BaZn3Al2 in Cmcm by r2SCAN => width of hyperbolic range 0.00 eV, mean interband ε2 from 800 to 2500 nm 45
Sr2PtAuGa4 in Amm2 by r2SCAN => width of hyperbolic range 0.00 eV, mean interband ε2 from 800 to 2500 nm 33
CaPd5P2 in Immm by r2SCAN => width of hyperbolic range 0.00 eV, mean interband ε2 from 800 to 2500 nm 31
CaZrPt in P4/nmm by r2SCAN => width of hyperbolic range 0.00 eV, mean interband ε2 from 800 to 2500 nm 14
Sc2Ni2Ga in Cmmm by r2SCAN => width of hyperbolic range 0.00 eV, mean interband ε2 from 800 to 2500 nm 34
TaAu3 in P-6m2 by r2SCAN => width of hyperbolic range 0.00 eV, mean interband ε2 from 800 to 2500 nm 40
RhPdAl2 in P4/mmm by r2SCAN => width of hyperbolic range 0.00 eV, mean interband ε2 from 800 to 2500 nm 21
Sc6Ni5 in Immm by r2SCAN => width of hyperbolic range 0.00 eV, mean interband ε2 from 800 to 2500 nm 38
Mg3Ir2PdIn3 in P-62m by r2SCAN => width of hyperbolic range 0.00 eV, mean interband ε2 from 800 to 2500 nm 40
Hf2TiCu in P4/mmm by r2SCAN => width of hyperbolic range 0.00 eV, mean interband ε2 from 800 to 2500 nm 44
ZrCu2Zn10 in Fmmm by r2SCAN => width of hyperbolic range 0.00 eV, mean interband ε2 from 800 to 2500 nm 44
MgAg4In in C2/m by r2SCAN => width of hyperbolic range 0.00 eV, mean interband ε2 from 800 to 2500 nm 25